First-principles data

Formula & Space group & Method & Remark & Result & lab value \\
\hline
Ho$_5$Tl$_3$ & No. 15 & DFT (r2SCAN) & - & crystallographic density D$_x$ 10.51 g/cm³; formation energy ΔE$_{cp}$ relative to the most competing phases 5 meV/atom; DOS at the Fermi level 0.78 per eV per atom & - \\
La$_6$CoInSi & No. 71 & DFT (r2SCAN) & the magnetic order is undecided & highest magnetic moment on any atom 1.06 μ_B; magnetization 0.00 T; unsigned degree of spin polarisation at E$_F$ 13 %; lowest energy among non-FM spin configurations, referenced to FM 3 meV per magnetic atom & - \\
CoF$_2$ & No. 136 & DFT (r2SCAN) & - & crystallographic density D$_x$ 4.64 g/cm³; cohesive energy 4.41 eV/atom & density 4.43 g/cm³, cohesive energy 4.37 eV per atom (heats of formation) \\
YbP$_2$O$_4$Cl & No. 47 & DFT-PBEsol & - & energy to promote an f electron to empty band states (Hubbard-I limit) 8.3 eV & - \\